First-principles data

Ag2 Ca1 Se4 Te1 (space group Imma) / BEEF-vdW / density of states within about 0.4 eV of the Fermi energy: 0.402 states/eV per atom
Mo1 Nb1 O8 Ti2 (space group C222) / PET-OMat-S (machine-learned potential) / mean atomic volume: 12.9 A^3/atom
Ba1 Ge1 Zn1, thin (112̄0)-oriented layer, ~9 Å thick, outermost Ba replaced by Ca / optB88-vdW / electron affinity: 3.56 eV
Ti3V2C5 (space group C2/m), neutral V vacancy, 30-atom cell / r²SCAN / mean outward NN displacement Δr around the defect: 0.085 angstrom / displacement d_max of the most displaced host atom: 0.118 angstrom
O4 Sc4 Se4 Ti1 (space group C2/m), (100) surface plane, 13.1 Å thick film / HSE (remark: doubtful) / calculated band gap: 0.22 eV
CsCuSe (space group Cmcm) / HSE / electron effective mass m*: 0.39 m₀
Cu3 Si1 Y2 (space group Fmmm), neutral missing copper atom (v_Cu) (site 1 of 2), 36-atom supercell, referenced to the pure elements / HSE (remark: doubtful: it includes the strain energy of another functional's geometry) / formation energy: 0.98 eV
Mg8LaSb6 (space group R-3), (11-20) surface, 8.1 Å film / r2SCAN+SOC / density of states within about 0.2 eV of the Fermi energy: 0.305 states/eV per atom
Ba1 Ce1 N2 (space group P6₃/mmc), (112̄0) surface plane, 5.5 Å thick film / HISS / calculated direct band gap: 1.157 eV
Br2 C1 Y2 (space group R3̄m), arsenic incorporated on the carbon sublattice (As_C), 1/7 substitution / r2SCAN+D3(BJ) / substitution energy E_sub: -1.73 eV
Al2 Cu1 Mo5 (space group P4̄m2), neutral missing copper atom (v_Cu), 32-atom supercell, referenced to the pure elements / GGA-PBEsol / formation energy: 1.48 eV
Zn3Si3WO12 (space group R3), Li substituting for Zn, 1 in 6 / GGA-PBEsol / substitution energy E_sub: 0.55 eV
Nb4C5 (space group I4/m) / mBEEF (remark: doubtful: it includes the strain energy of another functional's geometry) / enthalpy of formation: -0.06 eV per atom
2H delafossite YCuO₂, indium incorporated on the copper sublattice (In_Cu), 1/8 substitution / r²SCAN / lattice parameter along the a axis: 3.543 angstrom / lattice constant c: 11.48 angstrom / average distance from the dopant site to its 2 nearest neighbors: 2.172 angstrom / change in average atomic volume: 1.573 %
Cs2NaMnH6 (space group P-3m1), neutral Cs vacancy, 30-atom cell, from the pure elements / MS2 (remark: doubtful: it includes the strain energy of another functional's geometry) / formation energy: 1.65 eV
Ni6In2SnSb (space group P-6m2), (11-20) surface, 8.3 Å film / r²SCAN / ⟨d_NN⟩: 2.477 angstrom / separation of the film's two opposite outermost atomic planes: 6.729 angstrom / shortest nearest-neighbor distance: 2.389 angstrom
TiMn2Co6As6 (space group R-3) / BEEF-vdW (remark: doubtful: it includes the strain energy of another functional's geometry) / enthalpy of formation: -0.15 eV per atom
Al3 Ga1 In2 P6 (space group P3m1), neutral missing phosphorus atom (v_P) (site 1 of 6), simulation box of 36 atoms / HSE / calculated E_LUMO − E_HOMO: 0.000 eV / highest spin moment of any atom: 0.107 Bohr magnetons
ordered Ga₀.₅Al₀.₅As₀.₇₅Sb₀.₂₅ (space group P3m1) / r²SCAN / lattice parameter along the a axis: 4.085 angstrom / lattice constant c: 13.45 angstrom
V7Zn (space group R-3m), neutral V vacancy (next to 13 V and 1 Zn), 32-atom cell / HSEsol / density of states within about 0.4 eV of the Fermi energy: 0.837 states/eV per atom
Mo14 Nb1 W1 (space group P4/mmm), neutral missing molybdenum atom (v_Mo) (site 5 of 5), simulation box of 32 atoms / HSE / density of states within about 0.4 eV of the Fermi energy: 0.441 states/eV per atom
Ir2 Zn1 Zr1 (space group Fm3̄m), neutral zinc-on-iridium antisite (Zn_Ir), simulation box of 32 atoms / r²SCAN / mean outward NN displacement Δr around the defect: -0.002 angstrom / displacement d_max of the most displaced host atom: 0.018 angstrom
C1 N1 Nb1 Ta1 (space group P6₃mc), neutral missing nitrogen atom (v_N), simulation box of 32 atoms / HSE / density of states within about 0.4 eV of the Fermi energy: 0.249 states/eV per atom
Fe4 Ni7 Pt3 (space group P4/mmm), cobalt incorporated on the iron sublattice (Co_Fe) (site 2 of 2), x_Co = 12.5% / GGA-PBEsol / lattice parameter along the a axis: 2.590 angstrom / lattice constant c: 24.57 angstrom / average distance from the dopant site to its 12 nearest neighbors: 2.508 angstrom / change in average atomic volume: -0.142 %